Simulation summary

Calculations on C on N's site next to Mg on Al's site in wurtzite AlN (space group P63mc) (charge +1, spin 1/2, about C1 symmetry, nucleus: Al with 4 N at 1.87 to 1.99 Å, 3.0 Å from the atom with the most spin) with PBEsol on HSE06 geometries (remark: this charge is never the stable one) yield a quadrupole coupling eQVzz/h of ²⁷Al of 8.95 MHz and a net spin on the atom (in its Voronoi cell) of 0.013 electrons.